Simulation summary

Q: What does r²SCAN give for TiVRh6 [No. 123]?
A: The interband part of Im ε(ω) at a photon energy of 0.5 eV is 37, the interband part of Im ε(ω) at a photon energy of 0.75 eV is 43, the interband part of Im ε(ω) at a photon energy of 1 eV is 62, the interband part of Im ε(ω) at a photon energy of 1.25 eV is 59, the interband part of Im ε(ω) at a photon energy of 1.5 eV is 67 and the interband part of Im ε(ω) at a photon energy of 2 eV is 53.

Task: estimate the r²SCAN+rVV10 result for ErHCl [No. 166].
Answer: interband part of Im ε(ω) at a photon energy of 3 eV 6.7 and interband part of Im ε(ω) at a photon energy of 5 eV 0.60

Q: What does r²SCAN give for CsPb(CO3)2 [C2/c]?
A: The interband part of Im ε(ω) at a photon energy of 0.5 eV is 0.00, the interband part of Im ε(ω) at a photon energy of 0.75 eV is 1.1, the interband part of Im ε(ω) at a photon energy of 1 eV is 4.4, the interband part of Im ε(ω) at a photon energy of 1.25 eV is 1.3, the interband part of Im ε(ω) at a photon energy of 1.5 eV is 0.45 and the interband part of Im ε(ω) at a photon energy of 2 eV is 0.88.

Task: estimate the r²SCAN result for Zr8Sn2Sb [No. 12].
Answer: interband part of Im ε(ω) at a photon energy of 0.5 eV 75, interband part of Im ε(ω) at a photon energy of 0.75 eV 46, interband part of Im ε(ω) at a photon energy of 1 eV 33, interband part of Im ε(ω) at a photon energy of 1.25 eV 31, interband part of Im ε(ω) at a photon energy of 1.5 eV 30 and interband part of Im ε(ω) at a photon energy of 2 eV 22